r²SCAN predicts that SnZn3Se2Te2 (R3m, rhombohedral) has a computed band gap of 0.00 eV.
HSE predicts that MgSnCl6 (R-3) has a computed band gap of 3.72 eV.
PBEsol+DMFT gives NiPtFe4 (Cmmm, orthorhombic) (biaxially strained by -0.8% in the (001) plane) a computed band gap of 0.00 eV.
HSE gives NiSrF4 (Cmcm, orthorhombic) a computed band gap of 5.43 eV.
LDA gives Hg2Cu9Ge (P4/mmm, tetragonal) a computed band gap of 0.00 eV.
PBEsol+DMFT gives HRhS2 (Pmn2_1, orthorhombic) a computed band gap of 0.62 eV.
HSE gives RuTa (P4/mmm, tetragonal) (+1.5% [001] uniaxial strain) a computed band gap of 0.00 eV.
GW (G₀W₀@HSE06) gives B4BiAsSb2 (Amm2) (+1.6% biaxial strain in the (001) plane, other dimensions held) a computed band gap of 1.02 eV.